r²SCAN+rVV10 gives Sc$_3$In$_3$HfSe$_8$ (space group R$\bar{3}$m) a nearest neighbours (Hf–Se) of 2.69 Å, a nearest neighbours (Sc–Se) of 2.70 Å and a nearest neighbours (In–Se) of 3.17 Å.

r²SCAN+U predicts that MgRhPuO$_6$ (space group P$\bar{3}$1c) has a nearest neighbours (Rh–O) of 2.01 Å, a nearest neighbours (Pu–O) of 2.03 Å and a nearest neighbours (Mg–O) of 2.11 Å.